We ran HSE on a H_Se center in MgZn3Se4 [P-43m, #215] (ordered alloy) and found that its distance from the H atom to its nearest neighbour, Zn (charge +1) is 1.72 Å, its displacement of the H atom from the lattice site (charge +1) is 0.84 Å, its distance from the H atom to its nearest neighbour, Zn (charge -1) is 1.63 Å and its displacement of the H atom from the lattice site (charge -1) is 1.30 Å.